1. attack by H$_2$O$_2$, with retention of its O–O bond, that ruptures the Ta–O bond of a TaO(OH)$_2$-OTaO(OH)$_2$ cluster representing Ta$_2$O$_5$ in aqueous medium, plus 3 explicit H2O, etchant conc. 1 M, route beginning with attachment of the incoming group to the metal: LC-ωPBE-D3(BJ)/SMD//B3LYP-D4 (remark: this method missed its lab check; in ωB97M-V/SMD it lies below a neighboring minimum, so is no barrier from that side; includes the metal's uptake of water; the metal may hold too few waters; forms with a further bridge, which can be much lower, were left out) Gibbs energy ΔG of transition state 2 (transfer of hydrogen) relative to the infinitely separated reactants at 25 °C -94.4 kJ mol⁻¹
2. aqueous cleavage of the Si-O bond of Si(OH)3-OB(OH)3⁻ (a cluster model of borosilicate glass) by F⁻ with NH4⁺, with 3 extra water molecules treated explicitly, 1 mol L⁻¹ preassembled etchant, via an associative pathway: LC-ωPBE-D3(BJ)/SMD//B3LYP-D4 (remark: this method missed its lab check; in ωB97M-V/SMD it lies below a neighboring minimum, so is no barrier from that side) Gibbs energy ΔG of transition state 2 (transfer of hydrogen) relative to the infinitely separated reactants at 25 °C 39.3 kJ mol⁻¹
3. acid hydrolysis of the Si–N bond in the silicon nitride cluster model Si(NHSiH$_3$)$_2$F-NHSiH$_3$ by H$_3$O⁺ in aqueous solution, associative attack at 1 molar etchant, with 3 more water molecules included explicitly: PBE0-D3(BJ)/SMD//B3LYP-D4 (remark: this method missed its lab check; in ωB97M-V/SMD it lies below a neighboring minimum, so is no barrier from that side) Gibbs energy ΔG of transition state 2 (transfer of hydrogen) relative to the infinitely separated reactants at 25 °C 31.7 kJ mol⁻¹, Gibbs free energy of TS3 (H transfer) relative to the separated reactants at 25 °C 26.3 kJ mol⁻¹
4. aqueous HF + H$_3$O⁺ attack breaking the Si-O bond of Si(CH$_2$OH)(OH)$_2$-OSiH$_3$ (cluster model of a low-k dielectric film or a silane monolayer), with 3 extra water molecules treated explicitly, 1 mol L⁻¹ preassembled etchant, via an associative pathway: LC-ωPBE-D3(BJ)/SMD//B3LYP-D4 (remark: this method missed its lab check; in ωB97M-V/SMD it lies below a neighboring minimum, so is no barrier from that side) Gibbs energy ΔG of transition state 2 (transfer of hydrogen) relative to the infinitely separated reactants at 25 °C 42.2 kJ mol⁻¹, G$_{rel}$ of the 3rd TS (Si-O bond-breaking step, T = 25 °C, zero at isolated reactants) 32.1 kJ mol⁻¹
5. the aqueous cleavage of the Si-N bond of SiF3-NHSi(CH3)3 (a cluster model of SiCN) by water, 3 further explicit waters, in pure water, associative path: LC-ωPBE-D3(BJ)/SMD//B3LYP-D4 (remark: this method missed its lab check; in ωB97M-V/SMD it lies below a neighboring minimum, so is no barrier from that side) Gibbs energy ΔG of transition state 2 (transfer of hydrogen) relative to the infinitely separated reactants at 25 °C 21.3 kJ mol⁻¹, Gibbs free energy of TS3 (H transfer) relative to the separated reactants at 25 °C 15.5 kJ mol⁻¹
6. wet-etch reaction in which liquid water breaks the Si-Si bond of silicon modeled as a Si(SiH$_3$)$_2$(OH)-SiH$_3$ cluster, microsolvated by 6 additional waters, in pure water, associative channel: ωB97M-V/C-PCM//B3LYP-D4 (remark: this method missed its lab check) Gibbs energy ΔG of transition state 2 (transfer of hydrogen) relative to the infinitely separated reactants at 25 °C 102.9 kJ mol⁻¹
7. splitting of the B–O bond of B(OH)$_2$-OSi(OH)$_3$ (a molecular model of borosilicate glass) on reaction with HF in water, associative attack at 1 molar etchant, with 2 more water molecules included explicitly: ωB97M-V/C-PCM//B3LYP-D4 (remark: this method missed its lab check; in ωB97M-V/SMD it lies below a neighboring minimum, so is no barrier from that side) Gibbs energy ΔG of transition state 2 (transfer of hydrogen) relative to the infinitely separated reactants at 25 °C 36.8 kJ mol⁻¹
8. acid hydrolysis of the Si–N bond in the silicon nitride cluster model Si(NH$_2$)$_2$(OH)-NH$_2$ by H$_3$O⁺ in aqueous solution, associative attack at 1 molar etchant, with 3 more water molecules included explicitly: DLPNO-CCSD(T)/CBS//B3LYP-D4 plus ωB97M-V/SMD solvation (remark: this method missed its lab check; in ωB97M-V/SMD it lies below a neighboring minimum, so is no barrier from that side) Gibbs energy ΔG of transition state 2 (transfer of hydrogen) relative to the infinitely separated reactants at 25 °C -6.9 kJ mol⁻¹, Gibbs free energy of TS3 (2 H transfers) relative to the separated reactants at 25 °C -1.3 kJ mol⁻¹